180° (100) wall between ferroelectric domains of Pca21 orthorhombic ZrO2, with the tetragonal pattern reversed and the polar layers in register, strained across the polar axis by 0% along a and +1.5% along b by HSE06 on r²SCAN+rVV10 geometries (remark: not checked against measurements) => domain-wall energy 325.5 mJ/m², domain-wall migration barrier for a one-step move of the whole wall, oxygen crossing the cation plane 20.1 mJ/m²